First-principles data

gaseous MnEt(CO)5, name: pentacarbonyl(ethyl)manganese
functional: binary-encounter-Bethe (BEB) theory on G0W0 levels//ωB97X-D3(BJ)
remark: not checked against measurements
total electron-impact ionization cross section at 10 eV: 0.404 Å²
total electron-impact ionization cross section at 12 eV: 1.09 Å²
total electron-impact ionization cross section at 15 eV: 2.53 Å²
total electron-impact ionization cross section at 20 eV: 6.94 Å²
total electron-impact ionization cross section at 30 eV: 14.8 Å²
total electron-impact ionization cross section at 50 eV: 22.1 Å²

AlGaSb2 (No. 115), Be incorporated on the Al sublattice (BeAl), atomically ordered alloy, each species in equilibrium with its pure elemental phase
functional: rev-vdW-DF2 with HSE06 band edges
remark: not checked against measurements
defect formation enthalpy with the Fermi energy at midgap: 0.43 eV
preferred defect charge q with the electron chemical potential at mid-gap: -1 e

HF-adsorbed hydroxylated β-Ga2O3(010) (5.8 HF/nm² on a surface with 5.8 terminal and 5.8 bridging OH/nm²), lateral cell area of 1.37 nm²
functional: r2SCAN+rVV10
remark: from a provisional projection; the starting surface has a lower form
mean ICOHP in the starting surface of the gallium–oxygen back bonds that remain intact, surface Ga subsequently bonded to 2 added F: -4.82 eV
mean ICOHP of the intact Ga–O back bonds after modification, for surface Ga bonded to 2 added F: -4.53 eV

Ge (germanium), In on a lattice site next to S on a lattice site (InGe–SGe), at the measured lattice, charge 0, spin 1/2, about C3v symmetry, nucleus: Ge with 4 Ge at 2.45 Å, 6.1 Å from the atom with the most spin, mean of 6 alike
functional: DD-PBE0 on HSE06 geometries
remark: the cell is far too small for this state; sensitive to the k-mesh
spin density integrated over the atom's Voronoi cell: 0.013 electrons

monoclinic hafnium(IV) oxide, Lu incorporated on the Hf sublattice next to Zr incorporated on the Hf sublattice (LuHf–ZrHf), charge 0, spin 1/2, about C1 symmetry, nucleus: Hf with 7 O at 2.04 to 2.21 Å, 2.21 Å from the atom with the most spin
functional: r2SCAN on HSE06 geometries
spin density integrated over the atom's Voronoi cell: -0.012 electrons

a single C adatom on Ir(100)
functional: DFT (PBEsol)
remark: the same calculation in r2SCAN+rVV10 missed its lab check on barriers
adatom migration barrier for hopping in the most favorable direction: 1.174 eV

V2N (divanadium nitride) (No. 162), Fe diffusion by exchange with a vacancy, occupying the V lattice site, associated with a missing V atom
functional: RPBE on r2SCAN geometries
remark: the same calculation in r2SCAN missed its lab check
activation energy for diffusion with a frozen-in vacancy concentration: 2.08 eV

Co(iPr-dad)2 adsorbed on Co/Si-terminated CoSi(100) precovered with 5.1 Cl per nm², 1.56 nm² cell, iPr-dad: 1,4-diisopropyl-1,4-diazabutadiene
functional: r2SCAN+rVV10//rev-vdW-DF2
remark: the same calculation in rev-vdW-DF2 missed its lab check on clean surfaces; the energy of spin polarization is rev-vdW-DF2's; the slab's lower magnetic state isn't used
energy of adsorption (negative = exothermic): -1.70 eV

MoP (molybdenum monophosphide) (No. 187), unsupported 0.65-nm-thick nanosheet with (11-20) faces, made, 4 layers of atoms, upper face decorated with ordered nitrogen adatoms at an areal density of 5.6 nm⁻²
functional: RPBE on rescaled r2SCAN geometries
remark: this method missed its lab check on elements' work functions
work function Φ averaged over both faces: 4.73 eV

a-Ga-Zn-O (cation ratio Ga:Zn = 1:5), Zn atom (bonded to 3 O; to 5 O without the defect; 3.62 Å from the defect) at an O vacancy (charge +2; the missing O was bonded to 2 Ga and 1 Zn; nearest metals Zn at 2.3 Å, Ga at 2.9 Å, Ga at 2.9 Å, Zn at 3.0 Å and Zn at 3.2 Å)
functional: HSE06 on r2SCAN geometries
remark: such values missed their lab check; a learned potential made the glass; includes a lasting rearrangement of the glass; the sign means little, as η is near 1
⁶⁷Zn quadrupolar coupling constant C_Q: -50.6 MHz

gas-phase ligand-exchange reaction MoO2Cl2 + In(CH3)3 → MoO2(CH3)Cl + In(CH3)2Cl
functional: r2SCAN-D4//ωB97X-D3(BJ)
remark: not checked against measurements
298 K reaction enthalpy: -40.9 kJ/mol

AlN (aluminium nitride), Ti incorporated on the Al sublattice next to Zr incorporated on the Al sublattice (TiAl–ZrAl), charge +1, spin 1/2, about Cs symmetry, nucleus: Al with 4 N at 1.87 to 1.90 Å, 2.96 Å from the atom with the most spin, mean of 2 alike
functional: r2SCAN on HSE06 geometries
²⁷Al C_Q: 3.79 MHz
spin density integrated over the atom's Voronoi cell: 0.002 electrons

CH3CH(CH3)OH adsorbed on the (111) face of rhodium with an existing adlayer of 1.9 EtCp/nm², simulation cell of 1.57 nm² in the surface plane
functional: rev-vdW-DF2
remark: this method missed its lab check on clean surfaces; the clean surface's cell may differ in width; it binds differently on the clean surface
coverage-induced change in adsorption energy from the clean surface (positive if weaker): 0.14 eV

PtAl2 (platinum dialuminide) (No. 225), Ar interstitial migration, at the energy minimum Ar displaces one Pt atom and sits on its lattice site
functional: RPBE on rescaled r2SCAN geometries
remark: not checked against measurements; the lowest interstitial has a host atom off its site, which may take a high barrier to reach; in the undisturbed crystal it would dissolve less, bind to vacancies much more strongly and perhaps move faster; reaching this path from the most stable site may cost more
migration barrier for 3D diffusion without ZPE correction: 1.52 eV

adsorbate-free Cu (111) facet, surface Cu atom (bonded to 9 Cu, and to Ru of the adsorbate; level with the adsorbate-free surface's top heavy atom; one of 2 alike) beside intact adsorbed tricarbonyl(1,3-cyclohexadiene)ruthenium, θ = 1.14 nm⁻²
functional: PBEsol ΔSCF on r2SCAN+rVV10 geometries
remark: its lab check passed, but had no case like this; partly dissociated, with a bond stretched by over 18%; at best metastable, as a reacted form is lower
Cu 2p3/2 binding energy (referenced to the Fermi level, calibrated to one measured line): 932.64 eV
XPS chemical shift of Cu 2p3/2 from the substrate component: -0.17 eV

zinc-blende SiGe, Mn incorporated on the Si sublattice (MnSi), an ordered alloy, charge +1, spin 1, about Td symmetry, nucleus: Ge with 3 Si at 2.39 Å and 1 Mn at 2.51 Å, 2.51 Å from the atom with the most spin, mean of 4 alike
functional: DD-PBE0 on HSE06 geometries
remark: may be spin-contaminated
spin density integrated over the atom's Voronoi cell: -0.158 electrons

reaction SiH3CH3* → CH3* + SiH3* on Si-terminated IrSi(011) (axes b < a < c) precovered with 7.6 Si per nm², simulation cell of 1.57 nm² in the surface plane
functional: RPBE//rev-vdW-DF2
remark: the surface itself rearranges; it binds differently on the clean surface
ΔE_a,app (covered − clean), with gas-phase reference states: -0.04 eV

wurtzite GaN co-doped with Ca (8.33% of cation sites) and Nb (4.17% of cation sites), relaxed lattice parameters and positions (zero stress), one Ga42Ca4Nb2N48 SQS, no configurational averaging
functional: DFT (r2SCAN)
remark: the same calculation in r2SCAN+rVV10 missed its lab check
basal-plane high-frequency permittivity ε_∞,11, 3 ∥ c: 5.64
ε_∞ parallel to c: 5.81

Mo3Si (trimolybdenum silicide) (No. 223), Cr3Si prototype, fully relaxed shear in the (011)[100] slip system
functional: DFT (r2SCAN)
strain along the plane normal under 21% shear: 1.5 %
strain along the plane normal under 24.5% shear: 2.0 %

2H-tungsten(IV) sulfide, Nb incorporated on the W sublattice next to H at an interstitial site (Nb_W–H_i), 2H polytype, at the measured lattice, charge 0, atom: W with 1 H at 1.84 Å and 6 S at 2.39 to 2.44 Å, 1.8 Å from the defect
functional: r2SCAN ΔSCF
remark: such values missed their lab check, which had only other elements
W 4f binding energy shift with respect to the pristine bulk: 0.36 eV
W 4f initial-state CLS vs. defect-free bulk: 0.33 eV
ΔE_B(W 4f) due to final-state effects (vs. the pristine host): 0.03 eV

Al2O3/In0.5Ga0.5As(001) stack (As-terminated substrate), As atom (bonded to 1 Ga at 2.45 Å, 1 Al at 2.66 Å and 1 In at 2.67 Å; 1.6 Å from the defect's centre; 0.7 Å into the In0.5Ga0.5As from the interface) at an As dangling bond (backed by one Al, one Ga and one In) with added F (charge -1; spin moment 1 μB; 0.3 Å into the In0.5Ga0.5As from the interface) in a stack
functional: PBEsol ΔSCF on HSE06 geometries
remark: atoms' shifts narrowly missed their lab check; one small model of the interface; the alloy is an ordered stand-in; the mean of any spin-split line; the passivant doesn't stay bonded at the defect; the defect has rebonded away from its first site
As 3d binding energy shift with respect to the same atom without the defect: -1.31 eV

O on B's site beside O on N's site in free-standing monolayer h-BN
functional: hybrid DFT (HSE06)
remark: the same atoms are lower as another defect; depends on the cell's size; not checked against measurements
formation energy when neutral (from O2 gas, α-B and N2 gas): 3.41 eV

InP (indium monophosphide) (No. 216), ordered alloy formed by replacing 1 out of every 8 P atoms with S, charge-neutral In8P7S cell with F-43m symmetry, under [111] uniaxial tensile stress, remaining stresses zero
functional: DFT (r2SCAN)
deformation energy ΔE at 1% strain in tension: 0.6 meV atom⁻¹
deformation energy ΔE at 2.5% strain in tension: 3.8 meV atom⁻¹
deformation energy ΔE at 5% strain in tension: 15.6 meV atom⁻¹
deformation energy ΔE at 7.5% strain in tension: 35.7 meV atom⁻¹
deformation energy ΔE at 10% strain in tension: 63.1 meV atom⁻¹
deformation energy ΔE at 12.5% strain in tension: 96.6 meV atom⁻¹

ZnO (zinc monoxide), In incorporated on the Zn sublattice next to an O-site vacancy (InZn–VO), μ_tot(q = +3) = 0 μB, μ_tot(q = +2) = 1 μB, q = +3 in a metastable atomic configuration
functional: hybrid DFT (HSE06)
remark: one charge is never the lowest (negative U); the pair isn't bound at some charges; such energies were too low in their lab check
E_em for electron capture at q = +3 (vertical, if radiative): 0.70 eV
vertical absorption energy for exciting a valence band electron to the defect at charge +3: 1.84 eV

antipolar Pbca Hf0.5Zr0.5O2 (001) slab in vacuum (6 cation layers), indexed on a 10.0 × 5.2 × 5.1 Å cell, Hf and Zr in alternate planes, bare, doped with 1 La for Hf and 1 interstitial H per 53 Å² cell, dopants in the middle layers
functional: one-shot HSE06 on r2SCAN+rVV10 orbitals and geometries
remark: not checked against measurements; the k-mesh can miss a band edge
ionization energy (IE) on the side with the higher vacuum energy: 7.86 eV
surface ionization potential on the side where the vacuum level lies lower: 7.68 eV
E_vac − E_CBM at the surface with the higher vacuum level: 2.71 eV
electron affinity χ at the face with the lower vacuum level: 2.54 eV
theoretical bandgap (counting any surface states): 5.14 eV

Al3Ru2 (No. 139), Ir incorporated on the Ru sublattice (IrRu)
functional: DFT (r2SCAN)
remark: not checked against measurements
Ir impurity formation energy, referenced to bulk Ir and bulk Ru: -0.75 eV

alpha-Al2O3 (R-3c), interstitial Ta, charge 0, spin 1/2, about C1 symmetry, nucleus: Al with 5 O at 1.78 to 2.06 Å, 2.31 Å from the atom with the most spin
functional: r2SCAN on HSE06 geometries
remark: the isotropic part lacks core polarization
²⁷Al Fermi contact coupling A_iso: -21.8 MHz
²⁷Al anisotropic hyperfine constant b (A∥ = a + 2b): 0.81 MHz

Ni(111) (clean surface), ordered monolayer of the thiol C8H18S (R-SH → RS* + ½ H2, R = octyl), areal density 3.85 nm⁻², 1-molecule supercell
functional: rev-vdW-DF2
remark: not checked against measurements; uncertain by about 0.2 μB
change in the ferromagnetic slab's spin magnetic moment on monolayer formation: -0.3 μB per molecule

Si–Si backbond cleavage by aqueous HF2⁻ at SiH-Si in the H-terminated Si9 dimer cluster model of Si(100), 3 additional explicit waters, etchant concentration 1 mol/L, associative mechanism, alternative to the lowest-energy path located
functional: LC-ωPBE-D3(BJ)/SMD//B3LYP-D4
remark: this method missed its lab check; rough, as a constrained structure stands in for a saddle
activation free energy at 25 °C (largest rise from the reactants or any earlier minimum): 124.1 kJ/mol

reaction MoCp(CO)2(NO)* → MoCp(CO)(NO)* + CO* on Mo(110) precovered with 9.1 NH per nm², simulation cell of 1.75 nm² in the surface plane
functional: rev-vdW-DF2
remark: this method missed its lab check on clean surfaces' barriers; the layer has a lower arrangement that the search missed; the barrier may be too high, as the path starts above the reactants' lowest state
forward barrier E_a,fwd, referenced to the adsorbed reactant: 1.34 eV
TS energy vs. gas-phase reactant: -3.84 eV
ΔE_a,app (covered − clean), with gas-phase reference states: 1.75 eV

amorphous SiO2 with 4.1 OH per nm², band of the antisymmetric C-H stretch of CH3 bonded to Si (4 modes per cell) at the reacting site after the step O-H* + SiMe3(OMe) → O-SiMe2(OMe)* + CH4, 1.5 nm² cell
functional: DFT (PBEsol)
remark: not checked against measurements; one small patch, and a learned potential made the glass; the product may have lower forms
IR intensity per cell with the field normal to the surface: 3.1 km/mol

a-Ga-Zn-O (cation ratio Ga:Zn = 1:2), Zn atom (bonded to 5 O; 3.93 Å from the defect) at an O vacancy (charge +2; the missing O was bonded to 3 Zn; nearest metals Zn at 1.8 Å, Zn at 1.9 Å, Ga at 3.0 Å, Ga at 3.1 Å and Ga at 3.2 Å)
functional: LAK on r2SCAN geometries
remark: such values missed their lab check; a learned potential made the glass; includes a lasting rearrangement of the glass; the sign means little, as η is near 1
⁶⁷Zn quadrupolar coupling constant C_Q: 12.7 MHz